Calculated properties

With HSEsol, we obtain for FeMg<sub>11</sub>GdSi<sub>11</sub>O<sub>36</sub> (space group Pm, #6) (remark: the magnetic order is undecided) a magnetic moment of 0.0 μB/atom.

With r2SCAN meta-GGA, we obtain for V<sub>3</sub>Sc<sub>2</sub>Na<sub>3</sub>O<sub>12</sub> garnet a density of 3.37 g/cm³, an energy above competing phases of -47 meV/atom and a cohesive energy of 5.86 eV/atom.